Computed values

Crystal & Space group & Functional & Result \\
\hline
Se2 Sn1 Te2 Zn3 & Amm2 & PET-OMAD-S (machine-learned potential) & lowest optical phonon at the zone centre (negative if imaginary) 33.58 cm⁻¹ \\
Cu2 I6 Te1 & R$\bar{3}$ & rVV10 & elastic constant C33 24.28 GPa; elastic constant C44 5.52 GPa; Poisson's ratio (Hill average) 0.312 \\